We ran DFT-r2SCAN on Sr3MoN4 in Pbca and found that its mean electron effective mass is 1.30 electron masses.

We ran DFT-r2SCAN on Na2Li6PtO6 in R-3 and found that its mean electron effective mass is 3.20 electron masses.

We ran r²SCAN+rVV10 on CuC3N7H4 in P-1 and found that its mean electron effective mass is 10.00 electron masses.

When Sr9Ni7O21 in P1 is calculated with r²SCAN+U, the mean electron effective mass is 11.00 electron masses.

We ran DFT-r2SCAN on Li2TlHgF8 in I-4m2 and found that its mean electron effective mass is 13.00 electron masses.

When ScOF in Pmmn is calculated with r²SCAN+rVV10, the mean electron effective mass is 2.20 electron masses.

We ran DFT-r2SCAN on Rb2Li3AlO4 in Ibam and found that its mean electron effective mass is 0.45 electron masses.

When gamma-Ni2SiO4 is calculated with r²SCAN+U, the mean electron effective mass is 3.40 electron masses.

We ran r²SCAN+rVV10 on Na5CeSe4 in Immm and found that its mean electron effective mass is 21.00 electron masses.

When Nb2CoIrGe2 in Pm is calculated with DFT-r2SCAN, the mean electron effective mass is 0.29 electron masses.

We ran r²SCAN+U on MnAsO4 in Pnma and found that its mean electron effective mass is 1.60 electron masses.

We ran DFT-r2SCAN on SrCuInS3 in Cmcm and found that its mean electron effective mass is 0.29 electron masses.